First-principles data

C10H6Ga2F4N4 in C2/m was studied in HSE06+D3, where its volume equals 12.2 Å³ per atom.
Within r²SCAN+D3(BJ), KrF2 in Fm-3m is found to have a volume of 18.1 Å³ per atom.
C6H14P4O4Te2 in P-1 (+1.2% biaxial strain in the (001) plane) was studied in PET-MAD-S 1.6+D3(BJ) (machine-learned potential), where its mean in-plane stress, positive in tension equals 0.196 GPa.
In3As2Sb in P31m was studied in r2SCAN meta-GGA, where its volume equals 30.7 Å³ per atom.
Ga5CoLa in P4/mmm was studied in optB88-vdW (remark: doubtful: it includes the strain energy of another functional's geometry), where its formation energy equals -0.39 eV per atom.
Ga4Ru3Mn in P4/mmm was studied in DFT (PBEsol), where its transverse speed of sound in a polycrystal equals 2.925 km/s and its elastic Debye temperature equals 411.3 K.
Within HSE03, OsMg6S6O2 in I4/mmm (remark: doubtful: differences from other cells or methods may come from unequal k-meshes, smearings or other settings) is found to have a largest spin moment on one atom of 1.162 μB.
FeLa in Cmcm (on the lattice of LaPd) was studied in r2SCAN meta-GGA, where its density of states within about 0.2 eV of the Fermi level equals 1.161 states/eV per atom, its mean Fermi velocity equals 2.750 10⁵ m/s, its spin polarisation near the Fermi level equals -24.06 % and its largest spin moment on one atom equals 2.777 μB.
Within PET-OMat-S (machine-learned potential), MgLi2I4 in Cmmm is found to have a formation energy of -1.25 eV per atom.
Within evGW@r²SCAN, InAl5P2As4 in P3m1 is found to have a theoretical band gap of 1.37 eV.
Ga2Fe2Se5 in P-3m1 was studied in r²SCAN+rVV10 (remark: not the ground state), where its volume equals 21.9 Å³ per atom.
Within HSE06 hybrid DFT, InAgAu2 in I4/mmm is found to have a density of states within about 0.2 eV of the Fermi level of 0.235 states/eV per atom, a mean Fermi velocity of 15.92 10⁵ m/s, a shear modulus (Hill average) of 17.74 GPa, a Young's modulus (Hill average) of 50.44 GPa, an elastic constant C11 of 135.6 GPa and an elastic constant C12 of 77.63 GPa.
Within WC, Pd3Cu5Ru in Imm2 is found to have a magnetic moment of 0.15 μB per atom.
Ga4AlInN6 in R3 (+2% biaxial strain in the (11-20) plane) was studied in DFT (PBEsol), where its volume equals 12.1 Å³ per atom.
In2NiIr2Ti3Si in Amm2 (Pm order with 55% unlike pairs) was studied in SevenNet-0 (machine-learned potential), where its formation energy equals -0.61 eV per atom.
Within DFT (PBEsol), AlFeOsTi in F-43m (+1.2% biaxial strain in the (001) plane) is found to have a density of states within about 0.2 eV of the Fermi level of 0.827 states/eV per atom, a mean Fermi velocity of 2.631 10⁵ m/s, a spin polarisation near the Fermi level of -56.74 %, a largest spin moment on one atom of 0.869 μB, a magnetocrystalline anisotropy (positive for an easy axis) of -0.082 meV/atom and a magnetocrystalline anisotropy per volume (positive for an easy axis) of -0.987 MJ/m³.
TiHf2S3Se3 in R3 was studied in B1WC, where its theoretical smallest direct gap equals 1.605 eV.
Nb2V2TaSi10 in I4/mmm (at 7.5 GPa) was studied in PET-OMat-S (machine-learned potential), where its volume equals 13.5 Å³ per atom.
In2Pd2AgNi in P3m1 was studied in rMS-RPBEl, where its volume equals 16.2 Å³ per atom.
MgGeS2 in P4/mmm was studied in SCAN+rVV10, where its volume equals 18.4 Å³ per atom.
Within r²SCAN+rVV10, W3NbSe5Te3 in P3m1 (+1.5% uniaxial strain along [0001]) is found to have a lattice constant a of 3.422 Å, a lattice constant c of 27.36 Å, a density of 8.512 g/cm³, a mean distance to the nearest neighbour of 2.601 Å, a shortest distance from Se to its first shell of neighbours of 2.547 Å and a longest distance from Se to its first shell of neighbours of 2.569 Å.
Within mBJ, InKC2O6 in R-3 (remark: doubtful) is found to have a hole mass (harmonic mean over directions) of 4.629 m_e.
CCl3F3Ge in C2/m was studied in BEEF-vdW (remark: doubtful), where its electron effective mass equals 2.28 electron masses.
Within r2SCAN meta-GGA, Sn2GaFe5 in P4/mmm (remark: doubtful) is found to have a volume of 14.4 Å³ per atom.
Within MS-B86bl, MoTiAs in P-62m is found to have a density of states within about 0.2 eV of the Fermi level of 0.380 states/eV per atom.
Within DFT (PBEsol), InK3H2F4 in C2/m (remark: doubtful) is found to have a hole mass (harmonic mean over directions) of 2.685 m_e.
Within r²SCAN+D3(BJ), TeP2O6F2 in P-3 is found to have a theoretical band gap of 4.28 eV.
Sr2TeI2 in R-3m was studied in r²SCAN+rVV10, where its volume equals 42.1 Å³ per atom.
Within r2SCAN meta-GGA, BaCaPb in Pnma (at 4 GPa) is found to have a lattice constant a of 8.596 Å, a lattice constant b of 5.205 Å, a lattice constant c of 9.317 Å, a density of 6.128 g/cm³, a mean distance to the nearest neighbour of 3.276 Å and a shortest distance from Ba to its first shell of neighbours of 3.497 Å.
Within DFT (PBEsol), NiPtFe6 in P4/mmm (P4/mmm order with 67% unlike pairs) is found to have a spin polarisation near the Fermi level of -52.35 % and a largest spin moment on one atom of 2.757 μB.
Within SOGGA11, LaY2ScP4 in Imma (-0.75% biaxial strain in the (001) plane) is found to have an energy relative to the unstrained cell of 1.534 meV/atom and a mean in-plane stress, positive in tension of -1.241 GPa.
Within r2SCAN meta-GGA, Bi2NiMn6 in P-62m (-1% biaxial strain in the (10-10) plane) is found to have a volume of 18.5 Å³ per atom.